r²SCAN molecular dynamics predicts that one impact of a neutral 25 eV Ar atom on amorphous SiO₂ with 2.1 OSiMe3 and 2.1 OH groups per nm² (incident along the normal, aimed at a point 0.1 Å from the highest Si atom, on a line that passes 1.55 Å from H 1.8 Å above the top and 1.67 Å from H 1.9 Å above the top, slab at 0 K) (remark: the total energy wasn't well conserved; one trajectory, not a mean; a learned potential made the glass) has a total kinetic energy of the atoms remaining at the end of the 400 fs trajectory of 5.74 eV, a potential energy change at the end of the simulation (400 fs) of 10.67 eV and an E_diss (damping into the surrounding solid, end of the 400 fs run) of 6.65 eV.